{"formula": "AgInSnS4", "sg": "Imma", "xc": "HSE", "theoretical band gap [eV]": 1.45}
{"formula": "α-Nb2C", "sg": "No. 62", "case": "isolated Ti impurity", "xc": "r²SCAN", "titanium heat of solution [eV]": -0.43, "ΔH_sol(Ti) at saturation [eV]": 0.19, "V(cell with one Ti solute) − V(pristine cell) [Å^3]": -1.2}